{"compound": "ZrNi2Si2", "space_group": "I4/mmm", "method": "r²SCAN", "interband ε2 (3 eV)": 14, "interband ε2 (5 eV)": 9.2}
{"compound": "Y4RhAl12", "space_group": "#229", "method": "r²SCAN", "interband ε2 (3 eV)": 16, "interband ε2 (5 eV)": 9.2}
{"compound": "ScHfCoRu", "space_group": "#216", "method": "r²SCAN", "interband ε2 (0.5 eV)": 26, "interband ε2 (0.75 eV)": 34, "interband ε2 (1 eV)": 26, "interband ε2 (1.25 eV)": 21, "interband ε2 (1.5 eV)": 21, "interband ε2 (2 eV)": 17}
{"compound": "Y2VNi9", "space_group": "#123", "method": "r²SCAN", "interband ε2 (3 eV)": 21, "interband ε2 (5 eV)": 6.7}
{"compound": "BaMgPd2In4", "space_group": "#38", "method": "r²SCAN", "interband ε2 (3 eV)": 11, "interband ε2 (5 eV)": 4.5}
{"compound": "VRh2Ir", "space_group": "#40", "method": "r²SCAN", "interband ε2 (0.5 eV)": 60, "interband ε2 (0.75 eV)": 47, "interband ε2 (1 eV)": 39, "interband ε2 (1.25 eV)": 45, "interband ε2 (1.5 eV)": 58, "interband ε2 (2 eV)": 64}
{"compound": "Zr2Nb2Rh", "space_group": "I4/mmm", "method": "r²SCAN", "interband ε2 (3 eV)": 17, "interband ε2 (5 eV)": 13}
{"compound": "YMg2As2", "space_group": "P-3m1", "method": "r²SCAN", "interband ε2 (0.5 eV)": 0.25, "interband ε2 (0.75 eV)": 1.5, "interband ε2 (1 eV)": 3.4, "interband ε2 (1.25 eV)": 9.4, "interband ε2 (1.5 eV)": 4.0, "interband ε2 (2 eV)": 2.9}
{"compound": "Mg2Ag3Ge", "space_group": "P63/mmc", "method": "r²SCAN", "interband ε2 (3 eV)": 11, "interband ε2 (5 eV)": 3.9}
{"compound": "YMo2Fe2", "space_group": "#139", "method": "r²SCAN", "interband ε2 (3 eV)": 22, "interband ε2 (5 eV)": 12}
{"compound": "SrPd9Ge2", "space_group": "I41/amd", "method": "r²SCAN", "interband ε2 (0.5 eV)": 84, "interband ε2 (0.75 eV)": 53, "interband ε2 (1 eV)": 31, "interband ε2 (1.25 eV)": 28, "interband ε2 (1.5 eV)": 27, "interband ε2 (2 eV)": 20}
{"compound": "BaSrMgSn", "space_group": "#216", "method": "r²SCAN", "interband ε2 (0.5 eV)": 48, "interband ε2 (0.75 eV)": 22, "interband ε2 (1 eV)": 16, "interband ε2 (1.25 eV)": 24, "interband ε2 (1.5 eV)": 18, "interband ε2 (2 eV)": 20}